Simulation summary

When dissociative electron attachment to gas-phase Si(CF3)4 forming CF3⁻ and Si(CF3)3 is calculated with ωB97M-V//ωB97X-D3(BJ) (remark: not checked against measurements), the thermochemical threshold energy at 0 K is 1.81 eV. We ran ωB97M-V//ωB97X-D3(BJ) on the gas-phase dissociative electron attachment e⁻ + ZnMe(StBu) → ZnMe⁻ + StBu (remark: not checked against measurements) and found that its thermochemical threshold energy at 0 K is 2.69 eV. We ran CCSD(T)//ωB97X-D3(BJ) on the reaction InBr2I(g) + e⁻ → InBrI⁻(g) + Br(g) (remark: not checked against measurements) and found that its thermochemical threshold energy at 0 K is -0.21 eV. When the gas-phase dissociative ionization e⁻ + BMe2(SiCl3) → BMe2⁺ + SiCl3 + 2 e⁻ is calculated with CCSD(T)//ωB97X-D3(BJ) (remark: not checked against measurements), the thermochemical threshold energy at 0 K is 9.94 eV. When H⁺ fragment ion production via e⁻ + HNiPr2 → (CH3)2CHNHC(CH3)2 + H⁺ + 2e⁻ in the gas phase (parent molecule: diisopropylamine) is calculated with ωB97M-V//ωB97X-D3(BJ), the thermochemical threshold energy at 0 K is 17.22 eV. We ran ωB97M-V//ωB97X-D3(BJ) on the reaction POF(g) + e⁻ → PO⁻(g) + F(g) (remark: not checked against measurements) and found that its thermochemical threshold energy at 0 K is 4.63 eV. We ran r2SCAN-D4//ωB97X-D3(BJ) on electron-attachment-induced dissociation of gaseous ReF into F⁻ and a neutral rhenium atom (remark: not checked against measurements; includes a large, rough spin-orbit shift; a ground state's spin is unsure) and found that its thermochemical threshold energy at 0 K is 1.45 eV. We ran r2SCAN-D4//ωB97X-D3(BJ) on the electron-induced dipolar dissociation of gaseous Cu(OH)2 into Cu(OH)⁺ and OH⁻ (remark: not checked against measurements) and found that its thermochemical threshold energy at 0 K is 10.96 eV. When the electron-induced dipolar dissociation of gaseous MoI2 into I⁻ and MoI⁺ is calculated with PBE0-D3(BJ)//ωB97X-D3(BJ) (remark: not checked against measurements), the thermochemical threshold energy at 0 K is 7.44 eV. We ran ωB97M-V//ωB97X-D3(BJ) on the electron-induced dipolar dissociation of gaseous ZrF(OH) into ZrF⁺ and OH⁻ (remark: not checked against measurements; a ground state's spin is unsure) and found that its thermochemical threshold energy at 0 K is 10.46 eV. When the gas-phase ion-pair formation e⁻ + AlCl2(OCH2CF3) → AlCl2⁺ + OCH2CF3⁻ + e⁻ is calculated with B2GP-PLYP-D3(BJ)//ωB97X-D3(BJ) (remark: not checked against measurements), the thermochemical threshold energy at 0 K is 10.37 eV. We ran PBE0-D3(BJ)//ωB97X-D3(BJ) on the gas-phase dissociative electron attachment e⁻ + HfCp2(OH)2 → HfCp(OH)2 + Cp⁻ (remark: not checked against measurements) and found that its thermochemical threshold energy at 0 K is 1.84 eV. When the gas-phase ion-pair formation e⁻ + Si(NMe2)2(OiPr) → Si(NMe2)(OiPr)⁺ + NMe2⁻ + e⁻ is calculated with ωB97M-V//ωB97X-D3(BJ) (remark: not checked against measurements), the thermochemical threshold energy at 0 K is 9.20 eV. When the gas-phase ion-pair formation e⁻ + S(OH)(OEt) → S(OEt)⁺ + OH⁻ + e⁻ is calculated with B2GP-PLYP-D3(BJ)//ωB97X-D3(BJ) (remark: not checked against measurements), the thermochemical threshold energy at 0 K is 9.84 eV. When the gas-phase ion-pair formation e⁻ + 2-C4F6 → CF3CCCF2⁺ + F⁻ + e⁻ (parent molecule: hexafluoro-2-butyne) is calculated with r2SCAN-D4//ωB97X-D3(BJ) (remark: not checked against measurements), the thermochemical threshold energy at 0 K is 10.02 eV. We ran ωB97M-V//ωB97X-D3(BJ) on the gas-phase dissociative electron attachment e⁻ + Hhfac → hfac⁻ + H (parent molecule: hexafluoroacetylacetone (enol), hfac: the neutral radical of the hexafluoroacetylacetonato ligand) (remark: not checked against measurements) and found that its thermochemical threshold energy at 0 K is 0.18 eV. We ran B2GP-PLYP-D3(BJ)//ωB97X-D3(BJ) on the gas-phase ion-pair formation e⁻ + 4-MeOC6H4NH2 → C6H6NO⁺ (SMILES Nc1ccc([O])cc1) + CH3⁻ + e⁻ (parent molecule: 4-methoxyaniline) (remark: not checked against measurements) and found that its thermochemical threshold energy at 0 K is 9.43 eV. We ran PBE0-D3(BJ)//ωB97X-D3(BJ) on the gas-phase electron-impact dissociative ionization e + CrO2Cl(NH2) → CrO2(NH2)⁺ + Cl + 2e (remark: not checked against measurements) and found that its thermochemical threshold energy at 0 K is 12.72 eV. We ran PBE0-D3(BJ)//ωB97X-D3(BJ) on electron-impact dissociative attachment of NH2OH gas forming H2NO and H⁻ (parent molecule: hydroxylamine) (remark: not checked against measurements) and found that its thermochemical threshold energy at 0 K is 2.37 eV. When the gas-phase electron-impact dissociative ionization e + SnCl2(OH) → SnCl(OH)⁺ + Cl + 2e is calculated with r2SCAN-D4//ωB97X-D3(BJ) (remark: not checked against measurements), the thermochemical threshold energy at 0 K is 11.57 eV. When the gas-phase dissociative electron attachment e⁻ + GeMe3(OAc) → GeMe2(OAc) + CH3⁻ is calculated with r2SCAN-D4//ωB97X-D3(BJ) (remark: not checked against measurements), the thermochemical threshold energy at 0 K is 3.33 eV. When the gas-phase dissociative ionization e⁻ + IrOCl4 → IrCl4 + O⁺ + 2 e⁻ is calculated with ωB97M-V//ωB97X-D3(BJ) (remark: not checked against measurements), the thermochemical threshold energy at 0 K is 16.66 eV. When the gas-phase dissociative ionization e⁻ + C2H3F → CH2=CF⁺ + H + 2 e⁻ (parent molecule: fluoroethylene) is calculated with ωB97M-V//ωB97X-D3(BJ), the thermochemical threshold energy at 0 K is 13.44 eV. When the gas-phase electron-impact dissociative ionization GeF + e⁻ → F⁺ + Ge + 2e⁻ is calculated with PBE0-D3(BJ)//ωB97X-D3(BJ) (remark: not checked against measurements; an atom's spin-orbit lowering may be too small), the thermochemical threshold energy at 0 K is 22.61 eV. We ran r2SCAN-D4//ωB97X-D3(BJ) on the gas-phase dissociative electron attachment e⁻ + SnMe3(vinyl) → SnMe2(vinyl) + CH3⁻ (remark: not checked against measurements) and found that its thermochemical threshold energy at 0 K is 2.78 eV. When the gas-phase dissociative electron attachment e⁻ + Ti(OMe)3(SMe) → Ti(OMe)3⁻ + SMe is calculated with ωB97M-V//ωB97X-D3(BJ) (remark: not checked against measurements), the thermochemical threshold energy at 0 K is 2.65 eV. We ran PBE0-D3(BJ)//ωB97X-D3(BJ) on the gas-phase ion-pair formation e⁻ + BH2(NHMe) → BH(NHMe)⁺ + H⁻ + e⁻ (remark: not checked against measurements) and found that its thermochemical threshold energy at 0 K is 10.51 eV. We ran r2SCAN-D4//ωB97X-D3(BJ) on the gas-phase reaction e + Pt(OAc)2 → Pt(OAc)⁻ + OAc (dissociative attachment, rearranged anion) (remark: not checked against measurements) and found that its thermochemical threshold energy at 0 K is 2.56 eV. We ran ωB97M-V//ωB97X-D3(BJ) on the gas-phase electron-impact dissociative ionization AgI + e⁻ → I⁺ + Ag + 2e⁻ (remark: not checked against measurements; includes a large, rough spin-orbit shift) and found that its thermochemical threshold energy at 0 K is 12.78 eV. We ran B2GP-PLYP-D3(BJ)//ωB97X-D3(BJ) on electron-impact dissociative attachment of RuO2Cl2 gas forming RuOCl2 and O⁻ (remark: not checked against measurements; a ground state's spin is unsure) and found that its thermochemical threshold energy at 0 K is 2.77 eV. When the gas-phase dissociative ionization e⁻ + In(OMe)2 → In(OMe)⁺ + OCH3 + 2 e⁻ is calculated with B2GP-PLYP-D3(BJ)//ωB97X-D3(BJ) (remark: not checked against measurements), the thermochemical threshold energy at 0 K is 9.42 eV. When the EI fragmentation pathway ZrS + e⁻ → Zr⁺ + S + 2e⁻ (gas phase) is calculated with CCSD(T)//ωB97X-D3(BJ) (remark: not checked against measurements; a large triples correction; a ground state's spin is unsure; an atom's spin-orbit lowering may be too small), the thermochemical threshold energy at 0 K is 12.18 eV.